## the gas-phase ion-pair formation e⁻ + GaFI → GaI⁺ + F⁻ + e⁻
r2SCAN-D4//ωB97X-D3(BJ) results
remark: not checked against measurements
thermochemical reaction threshold ΔE(0 K): 9.23 eV

## pristine β-Si<sub>3</sub>N<sub>4</sub>(10-10), etch step SOCl2(g) → Cl (on 1 Si) + SOCl (on 1 N), with the surface's N-Si parted (SOCl2 breaking its S-Cl bond), 1.32 nm² supercell
r2SCAN+rVV10 results
remark: not checked against measurements
reaction energy ΔE<sub>r</sub> (product relative to isolated reactants): -4.11 eV

## gas-phase reaction AlHI2 → AlHI + I
ωB97M-V//PBE0-D3(BJ) results
remark: not checked against measurements
bond dissociation enthalpy at 298 K: 332.2 kJ mol⁻¹
reaction Gibbs free energy at 298 K and 1 bar: 293 kJ mol⁻¹
reaction Gibbs free energy at 500 K and 1 bar: 265 kJ mol⁻¹
reaction Gibbs free energy at 700 K and 1 bar: 237 kJ mol⁻¹

## the gas-phase reaction GaCl2(NEt2) → GaCl2 + NEt2
PBE0-D3(BJ) results
remark: not checked against measurements
bond dissociation enthalpy at 298 K: 290.7 kJ mol⁻¹
molar reaction entropy Δ_rS_m at 298 K and 1 bar: 189 J/(mol K)

## gaseous NEtMe2, name: ethyldimethylamine
binary-encounter-Bethe (BEB) theory on Hartree-Fock orbitals with an ωB97M-V threshold results
remark: not checked against measurements
incident electron energy at maximum ionization cross section: 76 eV

## amorphous indium zinc oxide with an atomic In:Zn ratio of 1:2, Zn atom (neighbours O at 1.95, 1.98 and 1.99 Å; nearest metal Zn at 2.65 Å; 2.04 Å from the defect) at an O vacancy holding one H (charge 0; as H on metal; the missing O was bonded to 1 In and 3 Zn; nearest metals Zn at 2.0 Å, Zn at 2.2 Å, Zn at 2.3 Å, In at 2.4 Å and Zn at 2.7 Å)
HSE06 on r2SCAN geometries results
remark: not checked against measurements; a learned potential made the glass; it may ionize in a larger cell; the isotropic part lacks core polarization; this form is never the stable one in HSE06
isotropic ⁶⁷Zn hyperfine coupling constant: 250 MHz
principal ⁶⁷Zn HFCC (smallest in magnitude): 237 MHz
intermediate-magnitude principal value of the ⁶⁷Zn hyperfine tensor: 241 MHz
largest-magnitude principal value of the ⁶⁷Zn hyperfine tensor: 271 MHz

## low-density amorphous InGaZnO<sub>4</sub> (5.53 g/cm³), O atom (neighbours Ga at 1.90 Å (which has 5 O), In at 2.25 Å (6 O), In at 2.25 Å (6 O), In at 2.32 Å (5 O)), defect-free, melt-quenched sample 1, broadened by 1 eV, energy scale aligned to the experimental peak of ZnO
LAK with a full core hole on r2SCAN geometries results
remark: such values missed their lab check; a learned potential made the glass
O K-edge onset energy (σ = 0.25 Mb): 531.49 eV
intensity-weighted mean energy of the O K-edge absorption (528–548 eV): 538.79 eV
E<sub>peak</sub> (O K-edge XAS, peak 1 of 3): 534.8 eV
energy of the 2nd of 3 peaks in the O K-edge XANES: 539.0 eV
energy position of peak 3 of 3 in the O K-edge absorption spectrum: 546.4 eV

## ZrSiO4 in I41/amd, Ga on Zr's site
DD-RSH-CAM results
remark: the carriers may be the host's own; a charge may not be stable; this method missed its lab check
(−1/−3) charge transition level above the VBM: 7.03 eV
(−1/−3) charge transition level below the CBM: 0.95 eV

## diamond (C), Sr<sub>C</sub>, -1 charge state with 1 unpaired e⁻
r2SCAN meta-GGA results
remark: its structure depends on the supercell's size
distance of the strontium atom from its nominal lattice position: 0.25 angstrom

## free-standing (011) slab of polar orthorhombic (Pca21) HfO<sub>2</sub> with 8 cation layers, polar along c, each face carrying 3 HCl per 37 Å² surface cell
r2SCAN on r2SCAN+rVV10 geometries results
remark: not checked against measurements; includes the effect of the field from its faces' net charge; it may have no barrier to the lower form; rough, as the bare film leaves this phase; only metastable
integral adsorption energy per HCl, starting from the uncovered film (negative for exothermic uptake): -1.102 eV

## substitutional Ru at a site 0.7 Å below the Mo(111) surface
rev-vdW-DF2 results
remark: this method missed its lab check on pure metals
substitution energy of Ru for Mo relative to bulk Ru and bulk Mo: 0.10 eV
segregation energy relative to the equivalent site 5.2 Å below the surface (negative if this site is favored): -0.46 eV

## bare monoclinic WO3(001), ordered monolayer of the phosphonic acid C2H7O3P (R-PO(OH)2 → RPO3H* + H*, R = ethyl, H* on a surface anion), 3.69 molecules per nm², 2 per cell
BEEF-vdW on rev-vdW-DF2 geometries results
remark: this kind of calculation missed its lab check; such changes were mostly too negative; protons moved, so the layer isn't quite the equation's product
vacuum level shift ΔE<sub>vac</sub> on coating, excluding band bending: -1.82 eV

## decomposition SiClI<sub>2</sub>* → SiClI* + I* over Si-terminated IrSi(011), indexed with b < a < c
rev-vdW-DF2 results
d(Si–I) at the transition state for the bond being cleaved: 2.85 angstrom
absolute value of the transition-state imaginary frequency, frozen slab: 40 cm⁻¹
net Bader charge of the adsorbate at the transition state: 0.17 e
ZPVE correction to the forward barrier height: -0.01 eV

## amorphous indium gallium oxide with an atomic In:Ga ratio of 2:1, In atom (bonded to 7 O; 3.79 Å from the defect) at an O vacancy holding two H (charge 0; as two H on metals; the missing O was bonded to 4 In; nearest metals In at 2.1 Å, In at 2.2 Å, In at 2.6 Å, In at 2.6 Å and In at 3.5 Å)
LAK on r2SCAN geometries results
remark: such values missed their lab check, which had only other elements; a learned potential made the glass
QCC C_Q for In-115: 233 MHz

## the reaction Ru(acac)2(CO)2(g) → Ru(s) + Hacac(g) + 3 CH2CO(g) + CO(g), Hacac: acetylacetone (enol), acac: acetylacetonate
CCSD(T) with measured sublimation enthalpies results
change in enthalpy on reaction, ΔH, at 298 K: 4.76 eV

## BaMg<sub>4</sub>Si<sub>3</sub> in No. 123, relaxed using the r2SCAN functional
r2SCAN+SOC + Boltzmann transport with a constant relaxation time results
remark: the same calculation in r2SCAN missed its lab check on Hall coefficients for a constant mean free path
initial slope dρ_H/dB of the ordinary Hall resistivity for B ∥ a at 295 K (negative if electron-like): 47.8 ×10⁻¹⁰ m³/C
ordinary Hall resistivity per unit field ρ<sub>H</sub>/B at 295 K for weak B along c (negative for electron-like conduction): -72.8 ×10⁻¹⁰ m³/C
orientation-averaged normal Hall coefficient at 295 K (low field, negative for n-type conduction): 7.58 ×10⁻¹⁰ m³/C